Simulation summary

PBEsol on HSE06 bands run on chalcopyrite AgGaS2, electrons in the conduction band finished: conductivity effective mass along a at 300 K = 0.21 m_e, c-axis conductivity mass at 300 K = 0.19 m_e
PBEsol on HSE06 bands run on sinoite (Si2ON2), p-type carriers finished: conductivity effective mass along a at 300 K = 2.6 m_e, 300 K effective mass for conductivity in the b direction = 2.0 m_e, c-axis conductivity mass at 300 K = 5.0 m_e
PBEsol on HSE06 bands run on ordered Sn0.25Ge0.75O2 in Immm, no. 71, p-type carriers finished: conductivity effective mass along a at 300 K = 1.9 m_e, 300 K effective mass for conductivity in the b direction = 1.3 m_e, c-axis conductivity mass at 300 K = 1.2 m_e
PBEsol on HSE06 bands + spin-orbit coupling run on chalcopyrite AgAlTe2, p-type carriers finished: conductivity effective mass along a at 300 K = 0.65 m_e, c-axis conductivity mass at 300 K = 0.37 m_e
PBEsol on HSE06 bands run on ZrSiO4 in I41/amd, no. 141, electrons in the conduction band finished: conductivity effective mass along a at 300 K = 2.3 m_e, c-axis conductivity mass at 300 K = 11 m_e
PBEsol on HSE06 bands run on GaS in R-3m, no. 166, electrons in the conduction band (remark: Along at least one direction, the mobility isn't converged) finished: conductivity effective mass along a at 300 K = 0.57 m_e, c-axis conductivity mass at 300 K = 0.43 m_e